α-Al2O3 (R-3c), C on O's site next to Hf on Al's site, charge 0, C1 symmetry
functional: DFT (r2SCAN)
mean C–Al distance (defect C to 2 Al neighbours): 1.917 Å
net μ_spin: 1 μ_B